Simulation summary

amorphous In-Ga-Zn oxide (In:Ga:Zn = 3:1:2), In atom (with a share of the trapped electrons; neighbours O at 2.15, 2.27, 2.36 and 2.39 Å; nearest metal Zn at 2.91 Å; 2.65 Å from the defect) at interstitial H (charge -1; as a hydroxyl; nearest metals Zn at 2.3 Å, Zn at 2.5 Å, In at 2.6 Å, In at 2.6 Å and In at 2.9 Å) by r2SCAN (remark: a learned potential made the glass; it may ionize in a larger cell; metals trap two of the electrons, and in HSE06 such forms are almost never as stable as charge +1) => gain ΔNs in sphere-integrated s-state occupation, referenced to the same atom in the defect-free system 0.17
short-circuited metal-insulator-metal stack (metal: Mo(110), insulator: wurtzite Al0.67Sc0.33N(0001)), single-domain ordered alloy film of 8 cation planes, less abundant cation in zigzag chains, atomically sharp contacts to bcc molybdenum strained to the film by r2SCAN+rVV10 (remark: not checked against measurements) => out-of-plane polarization Pz of the film's central structure, evaluated at zero field with the nonpolar layered hexagonal phase as the reference 109.1 μC cm⁻², electric flux density at the center of the film 110.1 μC cm⁻², out-of-plane strain at the film center relative to bulk with the same in-plane lattice parameters 0.4 %, mean cation–anion relative polar displacement along the plane normal in the bulk 0.50 Å
single N2 molecule on freestanding ML h-BN with one O-substituted nanopore (central N + 3 nearest neighbors removed, 6 edge atoms replaced) by transition-state theory on rev-vdW-DF2 on r2SCAN+rVV10 geometries (remark: not checked against measurements; rough, by a factor of ten or more; no tunnelling) => log10 of the permeation rate per pore in s⁻¹ from the gas at 1 bar and 25 °C -10.8, log10 of the permeation rate per pore in s⁻¹ from the gas at 1 bar and 400 °C -2.0
gaseous Zn(tBu)2, name: bis(tert-butyl)zinc by binary-encounter-Bethe (BEB) theory on Hartree-Fock orbitals with an ωB97M-V threshold (remark: not checked against measurements) => maximum of the total ionization cross section σ_ion(E) for electron collisions 24.5 Å², electron kinetic energy at the ionisation cross-section peak (E_peak) 75 eV
hafnium(IV) silicate (space group I4_1/amd), Al-for-Hf substitution (AlHf), at the chemical-potential limit giving the lowest formation energy, Δμ(Al) = -6.64 eV, Δμ(Hf) = -9.45 eV (elemental references) by r2SCAN with HSE06 band edges + a polaron self-interaction correction (remark: not checked against measurements) => formation energy at the VBM for charge state 0 3.57 eV
bond cleavage in isolated Pb(OH)3⁻ giving Pb(OH)2⁻ + OH by ωB97M-V//ωB97X-D3(BJ) (remark: not checked against measurements) => dissociation energy at 0 K 3.84 eV
Ruddlesden-Popper Sr3Ti2O7 with 1 Ca for Sr in 2 formula units, stress-free, space group P1, the ideal Ruddlesden-Popper cell's axes a ≤ b, single domain at 0 K and fixed strain by PBEsol (remark: the same calculation in r2SCAN+rVV10 missed its lab check; the cell is polar, so this may be a frozen ferroelectric's response) => mean static dielectric constant ε0 106, static εr (E ∥ a) 175, static dielectric tensor component εbb 113, static εr along c 31.5
amorphous In-Ga oxide (In:Ga = 3:1), O atom (of a hydroxyl; neighbours Ga at 2.12 Å (which has 5 O), In at 2.23 Å (5 O), In at 2.25 Å (5 O); H at 0.989 Å; 0.99 Å from the defect) at interstitial H (charge +1; as a hydroxyl; nearest metals In at 2.4 Å, Ga at 2.6 Å, In at 2.7 Å, In at 2.9 Å and Ga at 3.2 Å), 1 eV broadening, energy scale calibrated to ZnO's measured peak by r2SCAN with a full core hole (remark: not checked against measurements; a learned potential made the glass) => O K-edge σ_abs at peak 1 of 3 0.91 Mb, σ_peak (O K-edge, 2nd of 3 peaks) 1.47 Mb, O K-edge XANES peak cross-section (peak 3 of 3) 0.98 Mb
surface-hydroxylated alpha-Al2O3(0001) with bridged OH groups at an areal density of 15.3 nm⁻², ordered monolayer of the aminosilane C22H49NSi (O-H* + R-SiMe2(NMe2) → O-SiMe2R* + HNMe2, R = octadecyl), 3.41 molecules per square nanometre, with 2 in the computational cell by optB88-vdW on rev-vdW-DF2 geometries (remark: this kind of calculation missed its lab check; such changes were mostly too negative) => surface-dipole contribution to the work function change on coating (vacuum-level step, no band bending) 0.52 eV
gaseous PN, name: phosphorus mononitride by binary-encounter-Bethe (BEB) theory on Hartree-Fock orbitals with an ωB97M-V threshold (remark: not checked against measurements) => total ionization cross section at an incident electron energy of 12 eV 0.0250 Å², total ionization cross section at an incident electron energy of 15 eV 0.711 Å², total ionization cross section at an incident electron energy of 20 eV 1.87 Å², total ionization cross section at an incident electron energy of 30 eV 3.44 Å², total ionization cross section at an incident electron energy of 50 eV 4.63 Å², total ionization cross section at an incident electron energy of 70 eV 4.84 Å²
amorphous InGaZnO4, Ga atom (bonded to 5 O; 3.37 Å from the defect) at interstitial H (charge -1; as a hydroxyl; nearest metals Zn at 2.4 Å, Ga at 2.7 Å, In at 2.8 Å, In at 2.9 Å and Zn at 3.3 Å) by LAK on r2SCAN geometries (remark: such values missed their lab check; a learned potential made the glass; metals trap two of the electrons, and in HSE06 such forms are almost never as stable as charge +1; includes a lasting rearrangement of the glass) => ⁷¹Ga QCC (C_Q) 14.1 MHz
zinc monoxide, Zr-for-Zn substitution (ZrZn), charge state +2, free-carrier scattering neglected, defect concentration 1 × 10²⁰ cm⁻³, T = 300 K, RTA by r2SCAN + T-matrix and Boltzmann transport (remark: this method missed its lab check on dopants that give free carriers; the defect's scattering is probably a little low; the change in the bonds probably reaches beyond the atoms calculated) => frequency up to which the spectral thermal conductivity integrates to 50% of κ_lat 2.4 THz, phonon MFP at 50% thermal conductivity accumulation 53 nm